Simulation summary

Crystal  Symmetry  System  expt.  Functional  Remark  Result
SrLaPd4As4  C2/m  -  -  PBE  -  calculated band gap 0.0 eV
HfTiTa2Si8  Pm  neutral point defect Ta_Si (site 3 of 8), relative to the pure elements, supercell of 24 atoms  -  PBEsol  doubtful: it includes the strain energy of another functional's geometry  formation energy 1.6 eV
Hf4ZrSe10  C2/m  sheet, 1 layer  -  HSE06@PBE  -  calculated Eg (direct) 1.487 eV
Li4Rh2ZnPb  R3m  neutral point defect Zn_Li (site 4 of 4), 32-atom supercell  -  LDA  -  N(E) within ~0.4 eV of EF 0.354 states/eV per atom
Li2TaSbO6  R-3  -  -  PBE  -  E_form -2.2 eV/atom
Ga4PAs2Sb  P3m1  point defect Se_P, 1/4 substitution  -  PBE+D3  -  calculated E_LUMO − E_HOMO 0.000 eV
rhombohedral Bi2Te3  R-3m  -  formation enthalpy = -17.9 kcal/mol (298 K, EMF)  PBE+D3(BJ)  -  E_form -0.2 eV/atom
CaMgHf2P4  P4/mmm  neutral Mg vacancy, 32-atom cell  -  PBE  -  N(E) within ~0.4 eV of EF 0.371 states/eV per atom
CaF2(010) surface  Pnma  7.3 Å thick film  CaF2 (phase not stated): surface energy = 0.45 J/m² (78 K)  PBE  -  surface energy per unit area 0.5 J m⁻²
α-Ga2O3  R-3c  (0001) surface, 4.5 Å film  bulk Ga2O3 (α (corundum), R-3c): smallest direct gap = 5.3 eV  HSE06@PBE  -  calculated Eg (direct) 4.141 eV
ZnGeAsP  I212121  -  -  PET-MAD-S 1.6 (machine-learned potential)  -  B0 70 GPa
face-centered cubic Rh(111) surface  -  6.6 Å thick film  -  PBE  -  surface energy per unit area 2.0 J m⁻²